DFT results

trimethylsiloxy-functionalized α-cristobalite SiO₂(101) (2.4 OSiMe3 and 2.4 OH per nm²) with adsorbed CH₂F₂, adsorbed as the whole molecule, 0.61 per square nanometre by ωB97M-V//r2SCAN+rVV10 (remark: not checked against measurements; one of several forms of this termination) → adsorption energy (negative if bound) -0.46 eV